Calculated properties

- Fe6RhIr (space group P4/mmm): r²SCAN mean Bader basin volume V_Bader of Fe 10.9 Å3, mean Bader basin volume V_Bader of Rh 16.8 Å3, mean Bader basin volume V_Bader of Ir 19.0 Å3
- Co2AuSi4 (space group R-3m, No. 166): r²SCAN mean Bader basin volume V_Bader of Co 12.8 Å3, mean Bader basin volume V_Bader of Au 21.7 Å3, mean Bader basin volume V_Bader of Si 12.3 Å3
- AgZn2Ga8 (space group P-1, No. 2): r²SCAN mean Bader basin volume V_Bader of Ag 18.8 Å3, mean Bader basin volume V_Bader of Zn 15.4 Å3, mean Bader basin volume V_Bader of Ga 18.0 Å3
- RbH2SBr (space group Pmma, No. 51): r²SCAN+rVV10 mean Bader basin volume V_Bader of Rb 29.1 Å3, mean Bader basin volume V_Bader of H 6.4 Å3, mean Bader basin volume V_Bader of S 33.8 Å3, mean Bader basin volume V_Bader of Br 43.4 Å3
- Na4In3SbSe8 (space group R-3m): r²SCAN+rVV10 mean Bader basin volume V_Bader of Na 9.6 Å3, mean Bader basin volume V_Bader of In 16.7 Å3, mean Bader basin volume V_Bader of Sb 21.2 Å3, mean Bader basin volume V_Bader of Se 34.5 Å3
- RbHgAuS2 (space group P2/c): r²SCAN+rVV10 mean Bader basin volume V_Bader of Rb 28.2 Å3, mean Bader basin volume V_Bader of Hg 22.6 Å3, mean Bader basin volume V_Bader of Au 27.8 Å3, mean Bader basin volume V_Bader of S 28.9 Å3
- Sc4CoRhCu2 (space group R-3m): r²SCAN mean Bader basin volume V_Bader of Sc 11.0 Å3, mean Bader basin volume V_Bader of Co 21.8 Å3, mean Bader basin volume V_Bader of Rh 26.2 Å3, mean Bader basin volume V_Bader of Cu 20.1 Å3
- CoNb3(PO4)6 (space group P1, No. 1): r²SCAN+U mean Bader basin volume V_Bader of Co 7.3 Å3, mean Bader basin volume V_Bader of Nb 8.8 Å3, mean Bader basin volume V_Bader of P 2.8 Å3, mean Bader basin volume V_Bader of O 16.3 Å3
- RbAg2VCl8 (space group P-1, No. 2): r²SCAN+rVV10 mean Bader basin volume V_Bader of Rb 27.0 Å3, mean Bader basin volume V_Bader of Ag 19.1 Å3, mean Bader basin volume V_Bader of V 8.3 Å3, mean Bader basin volume V_Bader of Cl 27.4 Å3
- orthorhombic Bi2Se3 (space group Pnma): r²SCAN+rVV10 mean Bader basin volume V_Bader of Bi 24.8 Å3, mean Bader basin volume V_Bader of Se 30.9 Å3
- ScHf2Ag (space group Pmma, No. 51): r²SCAN mean Bader basin volume V_Bader of Sc 12.8 Å3, mean Bader basin volume V_Bader of Hf 22.8 Å3, mean Bader basin volume V_Bader of Ag 26.3 Å3
- K3PuZr2Te6 (space group C2/m): r²SCAN+rVV10 mean Bader basin volume V_Bader of K 22.0 Å3, mean Bader basin volume V_Bader of Pu 23.4 Å3, mean Bader basin volume V_Bader of Zr 16.5 Å3, mean Bader basin volume V_Bader of Te 45.6 Å3
- V5IrPt4 (space group P4/mmm, No. 123): r²SCAN mean Bader basin volume V_Bader of V 9.7 Å3, mean Bader basin volume V_Bader of Ir 18.1 Å3, mean Bader basin volume V_Bader of Pt 18.6 Å3
- SrAg2Au (space group R3m, No. 160): r²SCAN mean Bader basin volume V_Bader of Sr 20.4 Å3, mean Bader basin volume V_Bader of Ag 24.3 Å3, mean Bader basin volume V_Bader of Au 29.5 Å3
- Sc4OsGa3 (space group P4/mmm, No. 123): r²SCAN mean Bader basin volume V_Bader of Sc 11.4 Å3, mean Bader basin volume V_Bader of Os 25.6 Å3, mean Bader basin volume V_Bader of Ga 24.6 Å3
- PdAu6In (space group P-6m2, No. 187): r²SCAN mean Bader basin volume V_Bader of Pd 15.8 Å3, mean Bader basin volume V_Bader of Au 18.3 Å3, mean Bader basin volume V_Bader of In 14.7 Å3
- K3La2HoTe6 (space group C2/m, No. 12): r²SCAN+rVV10 mean Bader basin volume V_Bader of K 22.5 Å3, mean Bader basin volume V_Bader of La 23.7 Å3, mean Bader basin volume V_Bader of Ho 17.8 Å3, mean Bader basin volume V_Bader of Te 52.1 Å3
- Ta4NiP (space group I422, No. 97): r²SCAN mean Bader basin volume V_Bader of Ta 15.6 Å3, mean Bader basin volume V_Bader of Ni 13.5 Å3, mean Bader basin volume V_Bader of P 16.4 Å3
- Ti4AuZnN2 (space group P-6m2, No. 187): r²SCAN mean Bader basin volume V_Bader of Ti 9.8 Å3, mean Bader basin volume V_Bader of Au 23.1 Å3, mean Bader basin volume V_Bader of Zn 20.6 Å3, mean Bader basin volume V_Bader of N 11.3 Å3
- YCu2Sb2O4Se2 (space group I4/mmm, No. 139): r²SCAN+rVV10 mean Bader basin volume V_Bader of Y 11.7 Å3, mean Bader basin volume V_Bader of Cu 12.4 Å3, mean Bader basin volume V_Bader of Sb 17.9 Å3, mean Bader basin volume V_Bader of O 12.8 Å3, mean Bader basin volume V_Bader of Se 24.6 Å3
- Fr2TcBr6 (space group Fm-3m, No. 225): r²SCAN+rVV10 mean Bader basin volume V_Bader of Fr 40.1 Å3, mean Bader basin volume V_Bader of Tc 13.8 Å3, mean Bader basin volume V_Bader of Br 35.9 Å3
- ScMgAgAu (space group F-43m, No. 216): r²SCAN mean Bader basin volume V_Bader of Sc 11.2 Å3, mean Bader basin volume V_Bader of Mg 6.1 Å3, mean Bader basin volume V_Bader of Ag 25.5 Å3, mean Bader basin volume V_Bader of Au 31.3 Å3
- MgIn2Sn (space group P4/mmm, No. 123): r²SCAN mean Bader basin volume V_Bader of Mg 8.4 Å3, mean Bader basin volume V_Bader of In 28.0 Å3, mean Bader basin volume V_Bader of Sn 34.5 Å3
- Y6Sc2Mg (space group P42/mnm, No. 136): r²SCAN mean Bader basin volume V_Bader of Y 27.6 Å3, mean Bader basin volume V_Bader of Sc 37.4 Å3, mean Bader basin volume V_Bader of Mg 33.2 Å3